Computed values

* rubidium actinium uranium telluride (Rb3Ac2UTe6) (space group C2/m): r²SCAN+rVV10 mean electron mass 0.49 m_e